Calculated properties

BEEF-vdW on rev-vdW-DF2 geometries predicts that an ordered monolayer of the phosphonic acid C12H27O3P (R-PO(OH)2 → RPO3H* + ½ H2, R = dodecyl) on bare CoSi2(111), ending in a Si-Co-Si trilayer (4.1 molecules per nm², 2 per cell) (remark: this kind of calculation missed its lab check; such changes were mostly too negative; a proton has passed between the heads, so the equation gives their average form; includes a rearrangement of the surface) has an overlayer-induced change in work function ΔW of -3.07 eV.
r2SCAN+rVV10 predicts that tellurium incorporated on the selenium sublattice in MgZnSe₂ (P4̄m2) (ordered alloy) has an unpaired electron number in the q = +1 state of 1 and an unpaired electron number in the q = 0 state of 0.0.
r2SCAN molecular dynamics predicts that the recoil ejection of NH from the surface of initially bare β-Si3N4(10-10), then modified (added HF: 0.8 per nm²) (single trajectory, recoil energy 9.198 eV, whole NH group kicked along the outward surface normal, 2 N–Si bonds to the surface, group's N atom 2.06 Å below the topmost atom, 1.32 nm² cell, 0 K) has a normal kinetic energy of NH at 5.15 fs of 6.91 eV, a normal kinetic energy of NH at 11.48 fs of 3.49 eV, a normal kinetic energy of NH at 21.35 fs of 1.23 eV, a normal kinetic energy of NH at 34.05 fs of 0.88 eV, a normal kinetic energy of NH at 51.27 fs of 0.55 eV and a normal kinetic energy of NH at 71.26 fs of 0.46 eV.
HSE06 on r2SCAN geometries predicts that an O atom (bonded to 2 In, 1 Ga and 1 Zn; 2.48 Å from the defect) at interstitial H (charge -1; as H on metal; nearest metals In at 1.8 Å, Zn at 2.0 Å, In at 2.6 Å, Ga at 3.0 Å and Ga at 3.2 Å) in non-crystalline In–Ga–Zn oxide with [In]:[Ga]:[Zn] = 4:1:1 (remark: such values missed their lab check; a learned potential made the glass; usually not the lowest form at this charge) has a ¹⁷O QCC (C_Q) of -3.23 MHz.
LAK on r2SCAN geometries predicts that a Ga atom (bonded to 5 O; 3.84 Å from the defect) at interstitial H (charge -1; as H on metal; nearest metals Ga at 1.5 Å, Ga at 2.3 Å, Ga at 2.9 Å, Ga at 3.3 Å and In at 3.4 Å) in amorphous In-Ga-O with In:Ga = 1:5 (remark: such values missed their lab check; a learned potential made the glass; usually not the lowest form at this charge) has a ⁷¹Ga QCC (C_Q) of 17.2 MHz.
HISS gives a vacancy–hafnium defect pair (v_O–Hf_In) in c-indium(III) oxide (on In bonded to 6 O at 2.19 Å on average, magnetization 1 μB per cell at charge +2 and 0 μB per cell at charge +1) (remark: the pair isn't bound at some charges; from an extrapolated curve; such values missed their lab check) a lattice relaxation energy in charge state +1, starting from the relaxed structure of charge state +2 of 0.66 eV and a Huang-Rhys parameter for charge state +1, from the relaxed geometry of charge state +2 of 26.
r2SCAN+rVV10 gives the reaction PH2* + H* → PH* + H2(g) (elimination from an adsorbed fragment; the group's H leaves with the other site's H) at the two atoms of one dimer (Ge-PH2 and Ge-H) on H-terminated Ge(001)-(2×1) except at the reaction site (surface cell area 2.56 nm²) (remark: not checked against measurements; the path's product lies well above the lowest) an activation energy of the reverse reaction starting from the adsorbed products of 0.05 eV.
harmonic transition-state theory on optB88-vdW//rev-vdW-DF2 predicts that the reaction SiH3CH3* → SiH2CH3* + H* on Si-terminated NiSi2(111) precovered with 9.5 Cl per nm² (1.15 nm² cell) (remark: the same calculation in rev-vdW-DF2 missed its lab check on clean surfaces' barriers; the surface itself rearranges; the layer rearranges into a higher form than its reference, and a lower one may exist) has a log10 of the forward rate coefficient in s⁻¹ at 200 °C of -7.2, a log10 of the forward rate coefficient in s⁻¹ at 300 °C of -4.0, a log10 of the forward rate coefficient in s⁻¹ at 400 °C of -1.8, a log10 of the reverse rate coefficient in s⁻¹ per surface site at 300 °C, for unit coverages of the reacting species of 4.5 and a log₁₀ of the reaction probability per gas-surface collision at 300 °C, without blocking by the layer of -16.1.